DFT results

## HfIn5Pt4 in C2/m
MACE-MPA-0 (machine-learned potential) results
bulk modulus: 104 GPa

## AuHg2GaTe4 in I-42m
MACE-MPA-0 (machine-learned potential) results
bulk modulus: 37 GPa

## Ba2CaB2Te2Se4 in P-1
SevenNet-0+D3(BJ) (machine-learned potential) results
bulk modulus: 29 GPa

## V2MoRh in P4/mmm
DFT (PBEsol) results
bulk modulus: 250 GPa

## Sc5GaN6 in Pmmm
PET-OMAD-S (machine-learned potential) results
bulk modulus: 194 GPa

## Ni2PtCo in P4/mmm
EAM (force field) results
bulk modulus: 204 GPa

## Au10SnGe in P-1
DFT (PBEsol) results
bulk modulus: 147 GPa

## HgIn4P4Se in R3m
PET-OMat-S (machine-learned potential) results
bulk modulus: 55 GPa

## Ni3WB4 in Cm
DFT (PBEsol) results
bulk modulus: 288 GPa

## Pd4Ni in Immm
DFT (PBEsol) results
bulk modulus: 204 GPa

## TaRe3 in P4/nmm
SevenNet-0 (machine-learned potential) results
bulk modulus: 307 GPa

## Fe4Ag5 in I4/mmm
DFT (PBEsol) results
bulk modulus: 131 GPa

## HfTi3Ge2 in Fmm2
DFT (PBEsol) results
bulk modulus: 139 GPa

## YZrP2 in R-3m
PET-OMAD-S (machine-learned potential) results
bulk modulus: 116 GPa

## cadmium cyanamide in R-3m
r2SCAN meta-GGA results
bulk modulus: 99 GPa

## Ir2Cu in I4/mmm
PET-OMAD-S (machine-learned potential) results
bulk modulus: 244 GPa

## Ti5AlC2 in P-6m2
DFT (PBEsol) results
bulk modulus: 144 GPa

## Hg3Al3S3I2Br in P31m
PET-OMat-S+D3(BJ) (machine-learned potential) results
bulk modulus: 19 GPa

## Ag2CdPbTe4 in I-42m
PET-OMat-S (machine-learned potential) results
bulk modulus: 35 GPa

## LaMnPb in P4/nmm
SevenNet-0 (machine-learned potential) results
remark: not the ground state
bulk modulus: 39 GPa

## CaMn2NP in Cmcm
PET-OMat-S (machine-learned potential) results
bulk modulus: 131 GPa

## Co2PdAl3 in P-3m1
DFT (PBEsol) results
bulk modulus: 179 GPa

## LaLuP2 in R-3m
PET-OMAD-S (machine-learned potential) results
bulk modulus: 74 GPa

## CdTi2C in R3m
PET-OMat-S (machine-learned potential) results
bulk modulus: 112 GPa